Computed values

RuO(PO4) (space group #15) by r2SCAN -> effective mass of electrons at an angle of 13° to the normal of the ab plane 1.2 mₑ, conduction-band effective mass along b 2.1 mₑ, m_e* at 13° from a 2.5 mₑ
LaMgPt2P2 (space group #164) by r2SCAN -> ε″ (interband, 3 eV) 10, ε″ (interband, 5 eV) 7.7
SrAg4Au (space group F-43m) by r2SCAN -> D(E_F) 0.38 per eV per atom
KNBr (space group #12) by r2SCAN+rVV10 shifted to the HSE06 gap -> refractive index at 589 nm at 33° to the c axis 1.55, b-axis refractive index at 589 nm 1.56, refractive index n at 34° from [100] (λ = 589 nm) 1.61